Zn on Hf's site near the interface of amorphous HfO2 on amorphous In3GaZn2O8, 2.5 Å into the amorphous HfO2 from interface 2, at a site bonded to 7 O
functional: HISS
remark: one site in one model; a metastable level in HSE06; includes a wider rearrangement of the stack; involves a charge at which the stack's own anions bond to each other; the same calculation in HSE06 missed its lab check
trap energy E<sub>T</sub> − E<sub>V</sub> for the 0/-1 transition, with respect to the a-In<sub>3</sub>GaZn<sub>2</sub>O<sub>8</sub> valence band: 2.79 eV